MACE-MPA-0 (machine-learned potential) gives Li2SO in P63mc (remark: doubtful: the cell and its end members may not have kept one structure) an enthalpy of mixing ΔH_mix from the P63/mmc end members LiO and LiS of -1.816 meV per atom.

DFT-r2SCAN predicts that Li4S3O in P3m1 (remark: doubtful: it includes the strain energy of another functional's geometry) has an enthalpy of mixing ΔH_mix from the P63/mmc end members LiO and LiS of 59.07 meV per atom.